{"formula": "ordered Hf0.5Ti0.5Ni3", "sg": "Cmmm, orthorhombic", "xc": "r2SCAN+rVV10", "volume [Å³/atom]": 12.0}
{"formula": "Ta4W5", "sg": "P-3m1, trigonal", "xc": "PET-OMat-S (machine-learned potential)", "volume [Å³/atom]": 17.0}